* tetragonal Cd3Mn2S5 (cadmium manganese sulfide) in I-4m2: r2SCAN volume 23.7 Å³ per atom
* NiAs-type AuSn: r2SCAN+rVV10 crystallographic density Dx 11.59 g/cm3, cohesive energy 3.78 eV/atom, DOS at the Fermi level 0.32 per eV per atom [observed: density 11700 kg/m³ (δ)]